DFT results

1. cubic Sc₂O₃ in Ia3̄, #206, migration of the La interstitial, path: the lowest for long-range travel, charge +3: PBEsol (remark: a rival form or path lies close; not checked against measurements) lowest eigenvalue of the saddle-point elastic dipole tensor relative to the orientation-averaged ground state (positive for lattice expansion) 2.1 eV, intermediate principal value of the saddle-point elastic dipole tensor relative to the orientation-averaged ground state (positive = expansive) 8.1 eV, ΔP_max, largest principal elastic dipole of the transition state after subtracting the orientation-averaged ground-state dipole (positive for dilatation of the crystal) 12.0 eV